- a single Co adatom on Ta(110) with Ti in a quarter of its top layer: DFT-PBEsol (remark: functionals disagree on its spin; the added element's arrangement is assumed) adatom–Ta bond length (shortest) at the lowest-barrier diffusion transition state 2.29 angstrom, adatom height at the transition state of the easiest hop, relative to the clean surface's outermost atom 1.70 angstrom, net Bader charge at the saddle point of the lowest-energy hopping path -0.66 e, absolute value of the Hirshfeld-projected spin moment on the adatom, easiest-hop TS 0.00 μ_B